{"formula": "monoclinic ZrO2", "sg": "P21/c", "case": "F on O's site, charge 0, spin 1/2, on the O site with 3 Zr at a mean 2.09 Å, about C1 symmetry, nucleus: Zr with 7 O at 2.08 to 2.27 Å, 3.25 Å from the atom with the most spin", "xc": "HSE06", "remark": "hardly checked against measurements for such a metal; much of the isotropic part may be the PAW potential's error; the isotropic part is numerically unsure by about 3 MHz; the orbital term is left out, and may be large; the isotropic part lacks core polarization", "isotropic ⁹¹Zr hyperfine coupling a [MHz]": 27.7}